Calculated properties

compound & system & method & remark & difference in gas-referenced transition-state energy between the covered and clean surfaces (covered − clean) [eV] \\
\hline
reaction Ir(cod)(Cp)* → Ir(cyclo[CCH2CH2CHCHCH2CH2CH])(Cp)* + H* on Ir(111) precovered with 5.6 CO per nm² & 1.61 nm² cell, cod: 1,5-cyclooctadiene & RPBE//rev-vdW-DF2 & - & 0.54 \\
the reaction SiH3Cl* → SiH2Cl* + H* on Si-terminated PtSi(011) (axes b < a < c) precovered with 3.8 CH2CHCH2 per nm² & 1.58 nm² cell & optB88-vdW//rev-vdW-DF2 & the same calculation in rev-vdW-DF2 missed its lab check on clean surfaces' barriers; it binds differently on the clean surface & 0.22 \\
reaction Rh(EtCp)(cod)* → Rh(cyclo[C(CHCH3)CHCHCHCH])(cod)* + H* on Rh(211) precovered with 7.9 O per nm² & 1.78 nm² cell, cod: 1,5-cyclooctadiene & RPBE//rev-vdW-DF2 & the barrier may be too high, as the path starts above the reactants' lowest state; the surface itself rearranges; the layer rearranges into a higher form than its reference, and a lower one may exist; it binds differently on the clean surface & 0.79 \\
reaction Ni(CH₂CHCH₂)₂* → Ni(CH₂CHCH₂)(CH₂CCH₂)* + H* on Ni-terminated δ-Ni₂Si(100) (axes b < a < c) precovered with 2.9 CH₂CHCH₂ per nm² & 1.05 nm² cell & rev-vdW-DF2 & this method missed its lab check on clean surfaces' barriers; the layer rearranges into a higher form than its reference, and a lower one may exist; it binds differently on the clean surface & 2.46 \\
dissociation of adsorbed N₂H₄ to adsorbed NH₂NH and H on Ru(10-15) with 1.8 preadsorbed acetylacetonate ligands per nm² & 1.69 nm² cell, acac: acetylacetonate & RPBE//rev-vdW-DF2 & the clean surface's cell may differ in width & 0.20 \\
cleavage of adsorbed CH₃OH to adsorbed CH₂OH plus adsorbed H on Mo(110) precovered to 1.1 PhMe per nm² & 1.75 nm² cell & optB88-vdW//rev-vdW-DF2 & the same calculation in rev-vdW-DF2 missed its lab check on clean surfaces' barriers; the clean surface's cell may differ in width & 0.08 \\
reaction HCl* → Cl* + H* on Si-terminated MnP-type RhSi(011) (axes b < a < c) precovered with 8.8 Cl per nm² & 1.58 nm² cell & optB88-vdW//rev-vdW-DF2 & the same calculation in rev-vdW-DF2 missed its lab check on clean surfaces' barriers; the saddle has no imaginary mode on a rigid slab; it binds differently on the clean surface & 0.54 \\
splitting of H₂* into 2 H* on NiSi(111) terminated by both Ni and Si, with Cl precoverage of 6.9 per nm² & 1.16 nm² cell & r²SCAN+rVV10//rev-vdW-DF2 & the same calculation in rev-vdW-DF2 missed its lab check on clean surfaces' barriers; DFT didn't follow the whole path; it binds differently on the clean surface & 0.39 \\